Computed values

Q: What does ωB97M-V/SMD//B3LYP-D4 with no outer waters give for the aqueous [Ga(C3H5NO2S)(H2O)3]⁺ ion (octahedral, singlet, ligand bound by 1 amine N, 1 carboxyl O and 1 thiol S; ligand, in any protonation state: L-cysteinate)?
A: The q_IAO(Ga) is 1.11 e, the intrinsic atomic orbital charge on the L-cysteinate ligand is -0.78 e, the mean net charge per inner-sphere water molecule in the intrinsic atomic orbital basis is 0.22 e and the highest IAO charge on any H atom is 0.447 e.

Task: estimate the ωB97M-V/SMD//B3LYP-D4 with no outer waters result for the aqueous species Ga(NH3)3(H2O)3³⁺ (singlet state, octahedral geometry).
Answer: q_IAO(Ga) 1.35 e, mean IAO partial charge per coordinated ammonia molecule 0.32 e, mean net charge per inner-sphere water molecule in the intrinsic atomic orbital basis 0.23 e and highest IAO charge on any H atom 0.449 e

Q: What does ωB97M-V/SMD//B3LYP-D4 with no outer waters give for the [Ga(C6H5O2)(H2O)4]2+ cation in aqueous media (octahedral, singlet, ligand bound by 1 phenolic O and 1 phenolic OH, protonated at coordinated phenolic O; ligand, in any protonation state: catecholate)?
A: The q_IAO(Ga) is 1.39 e, the intrinsic atomic orbital charge on the catecholate ligand is -0.38 e, the mean net charge per inner-sphere water molecule in the intrinsic atomic orbital basis is 0.25 e and the highest IAO charge on any H atom is 0.458 e.